{"formula": "bare Cu(100)", "case": "Mo(CO)6 adsorbed, 1.01 nm² cell", "xc": "rev-vdW-DF2//r²SCAN+rVV10", "remark": "this method missed its lab check on desorption", "ΔE_ads for the molecularly adsorbed state (negative = stable) [eV]": -0.28}
{"formula": "bare Pt(111)", "case": "HfCl4 adsorbed on a full inhibitor layer of pyridine (bound by pyridine → C5H4N* + ½ H2; 4.2 per nm²), 1.67 nm² cell", "xc": "rev-vdW-DF2//r²SCAN+rVV10", "remark": "not checked against measurements", "ΔE_ads for the molecularly adsorbed state (negative = stable) [eV]": -0.41}
{"formula": "OH-terminated amorphous HfO2 (6.7 OH nm⁻²)", "case": "tetrakis(dimethylamido)hafnium adsorbed on a full inhibitor layer of phenylphosphonic acid (bound by PhPO3H2 + OH* → PC6H5O3* + H* + H2O; 3.3 per nm²), less one molecule per cell,, cell footprint 1.19 nm²", "xc": "r²SCAN+rVV10", "remark": "not checked against measurements; one patch of a glass that a learned potential made", "ΔE_ads for the molecularly adsorbed state (negative = stable) [eV]": -1.03}
{"formula": "bare W(110)", "case": "bis(tert-butylimido)bis(dimethylamido)molybdenum adsorbed on a full inhibitor layer of aniline (bound by aniline → C6H6N* + ½ H2; 2.7 per nm²), 1.48 nm² cell", "xc": "rev-vdW-DF2//r²SCAN+rVV10", "remark": "not checked against measurements", "ΔE_ads for the molecularly adsorbed state (negative = stable) [eV]": -0.91}